- AlGaMgO4 [#12], point defect Sn(Ga), 1 in every 6 substituted: revPBE0 (remark: doubtful: the moment doesn't fit the electron count, so bands are partly filled on this k-mesh) computed widest gap near the Fermi level 3.723 eV, computed gap between filled and empty levels 0.000 eV, net spin moment of the cell 0.750 μB, largest spin moment on one atom 0.169 μB
- InHgPSe [#160]: HSE06 computed widest gap near the Fermi level 0.594 eV, computed gap between filled and empty levels 0.594 eV
- NiC4N6 [#136], point defect Sb(Ni), 1 in every 4 substituted: HSE06 computed widest gap near the Fermi level 3.114 eV, computed gap between filled and empty levels 0.000 eV, net spin moment of the cell 5 μB, largest spin moment on one atom 1.709 μB
- rock-salt BaO, point defect As(O), 1 in every 16 substituted: HSE06 computed widest gap near the Fermi level 1.903 eV, computed gap between filled and empty levels 0.000 eV, net spin moment of the cell 1 μB, largest spin moment on one atom 0.351 μB [experiment: undoped BaO (NaCl structure, Fm-3m): band gap = 3.98 eV (2 K, direct, at X)]
- PbCa2SrTe4 [#10]: r2SCAN+rVV10 computed widest gap near the Fermi level 2.433 eV, computed gap between filled and empty levels 2.433 eV
- Zn7SSe6 [#44], neutral point defect Vac(Se) (site 3 of 3), supercell size: 28 atoms: PBEsol computed widest gap near the Fermi level 1.329 eV, computed gap between filled and empty levels 1.329 eV
- CdSiP2 chalcopyrite: DD-r2SCANH computed widest gap near the Fermi level 2.094 eV, computed gap between filled and empty levels 2.094 eV [experiment: band gap = 2.1 eV (chalcopyrite, 300 K)]
- AlSc3O6 [#148]: DD-r2SCANH computed widest gap near the Fermi level 7.442 eV, computed gap between filled and empty levels 7.442 eV
- δ′-SrSiO3 [P21/c], Ga substituting for Si (site 1 of 2), 1 in 8: r2SCAN computed widest gap near the Fermi level 4.835 eV, computed gap between filled and empty levels 0.260 eV
- Ga4TeSe3 [P63mc]: HSE06+D3(BJ) computed widest gap near the Fermi level 1.440 eV, computed gap between filled and empty levels 1.440 eV
- Ta2Sr4PN5 [#15], far configuration: MS-B86bl computed widest gap near the Fermi level 2.187 eV, computed gap between filled and empty levels 2.187 eV
- Cd2MgTe3 [#156], neutral point defect Vac(Cd) (site 4 of 4), supercell size: 36 atoms: r2SCAN computed widest gap near the Fermi level 1.421 eV, computed gap between filled and empty levels 0.000 eV
- ScCd3InO6 [R3m], Au substituting for Cd (site 2 of 3), 1 in 12: DD-RSH-CAM (remark: doubtful) computed widest gap near the Fermi level 1.466 eV
- Ba4AsSe2Cl [#10], point defect Si(As), 1 in every 4 substituted: HISS computed widest gap near the Fermi level 0.790 eV, computed gap between filled and empty levels 0.790 eV, net spin moment of the cell 1 μB, largest spin moment on one atom 0.560 μB
- Cd2SrK2O4 [#12], point defect Ba(K), 1 in every 6 substituted: r2SCAN+SOC computed widest gap near the Fermi level 1.626 eV, computed gap between filled and empty levels 0.000 eV
- Zn2PBr [#115], neutral point defect P(Zn), supercell size: 32 atoms: r2SCAN computed widest gap near the Fermi level 0.785 eV, computed gap between filled and empty levels 0.785 eV